CV2 (P-3m1), (11-20) plane strained biaxially by +1% | DFT-r2SCAN | a-axis length 2.895 angstrom | lattice parameter c 4.546 angstrom | ρ 5.776 g cm⁻³ | nearest-neighbor distance averaged over all atoms 2.019 angstrom | shortest C nearest-neighbour distance 2.019 angstrom | distance from C to its farthest first-shell neighbor 2.034 angstrom; vs observed: unstrained CV2 (Mo2C type, P-3m1): density = 5.75 g/cm³ (x-ray); unstrained CV2 (Mo2C type, pseudohexagonal, P-3m1): a = 2.906, c = 4.597 Å